Within PBEsol, the (110) surface plane of YAlSi (yttrium aluminum silicide) (Cmcm) (14.8 Å thin film) is found to have a mean nearest-neighbor separation of 2.706 Å, a slab thickness d between the centres of the outermost atoms of 14.08 Å and a shortest interatomic distance of 2.600 Å.
A Sb substitutional on Ge in a sheet of GeCrTe3 (1 in every 6 substituted) was studied in LAK (remark: doubtful: it includes the strain energy of another functional's geometry), where its ΔE_sub equals 0.6 eV.
The (010) surface plane of TaWMoP3 (tantalum tungsten molybdenum phosphide) (Amm2) (4.9 Å thin film) was studied in r2SCAN (remark: doubtful: it includes the strain energy of another functional's geometry), where its surface formation energy equals 2.4 J/m².
Within PBEsol, WSiC2(11-20) (P3m1) (4.6 Å thin film) is found to have a surface formation energy of 2.2 J/m².
A N substitutional on O (site 4 of 4) in BaSrTi2O6 (barium strontium titanium oxide) (Amm2) (dopant: N, 16.7%) was studied in PBEsol, where its length of lattice vector a equals 3.942 Å, its lattice constant b equals 7.970 Å, its c equals 7.970 Å, its mean distance between the dopant and its 2 nearest neighbours equals 1.983 Å and its ΔV_atom/V_atom equals 1.652 %.
Within SevenNet-0 (machine-learned potential), the (10-10) surface of wurtzite MgTe (P63mc) (7.9 Å film) is found to have a surface formation energy of 0.3 J/m².
Within r2SCAN, B3 TiC(110) (10.0 Å thin film) is found to have an E_vac − E_CBM of 3.3 eV.
An As substitutional on Te (next to 3 Nb) in NbWTe4 (niobium tungsten telluride) (P-6m2) (1 in every 16 substituted) was studied in rev-vdW-DF2, where its length of lattice vector a equals 3.587 Å, its c equals 13.87 Å, its mean distance between the dopant and its 3 nearest neighbours equals 2.563 Å and its ΔV_atom/V_atom equals -0.891 %.